Compound	Symmetry	Case	Theory	Remark	Workfunction [eV]
Pd₂Au₅Ag₂	-	film, in (001) orientation,, about 8 Å thick (on the ordered crystal's own axes), with Zn for the outermost Au	rev-vdW-DF2	-	4.36
TlCdF2Br	P4mm	sheet, 3 layers	r²SCAN+rVV10	doubtful	2.38
HfTaSi	P4/nmm	(100) surface, 7.6 Å film	PBEsol	-	4.22
Co2PtNiAl2	P4mm	(110) surface, 5.9 Å film	vdW-DF2	-	5.20
lanthanum platinum borocarbide	I4/mmm	(100) surface, 7.7 Å film	r2SCAN	-	4.03
LaCu₂GaGe	P4/nmm	(100) surface, 6.3 Å film	HISS	-	3.68
NiAl₂	-	film, in (100) orientation,, about 8 Å thick ({100} on the underlying tetragonal axes), with Ga for the outermost Al	HSE06	-	4.71
TaZn₃	P6₃/mmc	(0001) surface, 11.1 Å film	r2SCAN	-	4.26
Sc₄InC₂S	P-6m2	(11-20) surface, 6.7 Å film	vdW-DF3-opt1	-	3.32
BaTiBi3	P63/mmc	(10-10) surface, 6.5 Å film	BEEF-vdW	-	3.97
AuSn₄Sb	C2/c	(110) surface, 11.4 Å film	r2SCAN	-	4.08
Sc5Al3	P4/mmm	(110) surface, 4.4 Å film	PBEsol	-	3.51
Ru₂IrSi₃	P4/mmm	(101) surface, 5.6 Å film	HSEsol	-	4.49
Sr₂Cu	I4/mcm	(101) surface, 10.3 Å film	rev-vdW-DF2	doubtful: the cells may differ in a second way, such as a distortion that only some of them made, so their differences needn't come from the stated change	2.75
La₂Ni₄P₃	I-4m2	(100) surface, 3.9 Å film	r²SCAN+rVV10	-	3.84
MgZr₂N	R3m	(11-20) surface, 4.9 Å film	r²SCAN+rVV10	-	3.40
Tl₂WBr₆	I4/m	(101) surface, 5.9 Å film	r2SCAN	-	4.67
Ca₃Mg₂Zn₂	-	film, in (100) orientation,, about 11 Å thick (on the ordered crystal's own axes), with In for the outermost Mg	HSE06	-	3.48
SrNi₂Ge	R-3m	(11-20) surface, 8.2 Å film	MS-B86bl	-	3.23
BaIrCu	C2/m	(100) surface, 5.3 Å film	MS1	-	2.18
Ca₂Rh₂Sb	C2/c	(100) surface, 4.8 Å film	r2SCAN	-	3.23
MnHgSe2	R-3m	(11-20) surface, 10.0 Å film	HSE06	-	5.29
SrAu4ZnIn	-	(100) film, about 7 Å thick	PBEsol	-	4.35
Y₃Au₂Zn	P4/mmm	(110) surface, 10.1 Å film	HSE06	-	3.45
Ti₆C₂N	P4₂/mnm	(101) surface, 8.7 Å film	HSE12s	-	3.33
LaY₅Al₄	P4/mmm	(110) surface, 5.0 Å film	r2SCAN	-	2.97
InAuZrTe₃	P2₁/m	(010) surface, 6.1 Å film	HISS	-	5.00
MgSc₂O	R3m	(11-20) surface, 6.4 Å film	HSE06	-	3.17
YSc₄Ir₅	P4/mmm	(101) surface, 9.5 Å film	r²SCAN+rVV10	-	3.48
FeB2	-	(10-10) film, about 10 Å thick	LDA	-	4.99
Rh₂CoAl	P3m1	(11-20) surface, 5.4 Å film	r2SCAN	-	4.49
Ir₂CoZn	-	film, in (100) orientation,, about 9 Å thick, with Mn for the outermost Co	HSE06	doubtful	4.66